First-principles data

* beta-Si₃N₄ in P6₃/m, #176, silicon monovacancy (VSi), spin-polarized, total moment 1 μB at charge state -3 and 0 μB at charge state -4: r2SCAN (remark: an unsure charge correction; such values missed their lab check) E(q = -3, R_eq of q = -4) − E(q = -3, R_eq of q = -3) 0.66 eV, electron–phonon coupling strength (Huang–Rhys factor) in charge state -3, from the geometry of charge state -4 9.8, effective phonon energy at charge -3, -3/-4 configuration coordinate 56 meV, E(q = -4, R_eq of q = -3) − E(q = -4, R_eq of q = -4) 0.79 eV, electron–phonon coupling strength (Huang–Rhys factor) in charge state -4, from the geometry of charge state -3 11, effective phonon energy at charge -4, -3/-4 configuration coordinate 62 meV